DFT results

When Ti4Mo3Cu (Pmmm) is calculated with MACE-MPA-0 (machine-learned potential), the softest optical mode frequency at q = 0 (negative if unstable) is 83.07 cm-1.
When TiAl3-type Pt3V (-0.75% [110] uniaxial strain) is calculated with PET-OMat-S (machine-learned potential), the softest optical mode frequency at q = 0 (negative if unstable) is 100.6 cm-1.
When AlB4N3P2 (R3m) (-1% biaxial strain in the (0001) plane) is calculated with PBEsol, the softest optical mode frequency at q = 0 (negative if unstable) is 151.6 cm-1.
We ran HSE06 on orthorhombic GaCu5 (#65) ((001) plane strained biaxially by +2%, remaining dimensions unchanged) and found that its softest optical mode frequency at q = 0 (negative if unstable) is 115.5 cm-1.